Simulation summary

Al2PAs [P-4m2], on the lattice of Ga2PAs by PET-OMAD-S (machine-learned potential) -> lowest q = 0 optical phonon frequency ν_opt (minus sign if imaginary) 77.90 cm⁻¹
InGaSb2 [P3m1] by PET-OMAD-S (machine-learned potential) -> lowest q = 0 optical phonon frequency ν_opt (minus sign if imaginary) 33.92 cm⁻¹
Cs2LiSbI6 [Fm-3m], at 6 GPa by WC -> lowest q = 0 optical phonon frequency ν_opt (minus sign if imaginary) -27.86 cm⁻¹
LaVMo2 [P2/m] by GGA-PBEsol -> lowest q = 0 optical phonon frequency ν_opt (minus sign if imaginary) 56.77 cm⁻¹
BaAlSi [P-6m2] by GGA-PBEsol -> lowest q = 0 optical phonon frequency ν_opt (minus sign if imaginary) 114.5 cm⁻¹
Mg3ZnO4 [Pm-3m], +2% biaxial strain in the (001) plane, other dimensions held by GGA-PBE -> lowest q = 0 optical phonon frequency ν_opt (minus sign if imaginary) 162.7 cm⁻¹
GaNbC2 [P63mc], +3% biaxial strain in the (11-20) plane, other dimensions held by MACE-MPA-0 (machine-learned potential) (remark: doubtful: it relaxed to a cell whose proportions differ from the given one's by over 8%) -> lowest q = 0 optical phonon frequency ν_opt (minus sign if imaginary) 79.81 cm⁻¹
Ge3Si5 [P3m1], -1.5% biaxial strain in the (0001) plane, other dimensions held by GGA-PBEsol -> lowest q = 0 optical phonon frequency ν_opt (minus sign if imaginary) 60.05 cm⁻¹
SiGe [P-3m1], +2.4% biaxial strain in the (0001) plane, other dimensions held by GFN1-xTB (tight binding) -> lowest q = 0 optical phonon frequency ν_opt (minus sign if imaginary) 50.54 cm⁻¹
MoTi3Si2Ge2 [Pmm2] by PET-OMAD-S (machine-learned potential) -> lowest q = 0 optical phonon frequency ν_opt (minus sign if imaginary) 104.6 cm⁻¹
Te2SO9 [Cmmm] by SevenNet-0 (machine-learned potential) -> lowest q = 0 optical phonon frequency ν_opt (minus sign if imaginary) -755.2 cm⁻¹
zincblende ZnS [F-43m], -1.6% uniaxial strain along [001] by PET-OMAD-S (machine-learned potential) -> lowest q = 0 optical phonon frequency ν_opt (minus sign if imaginary) 277.9 cm⁻¹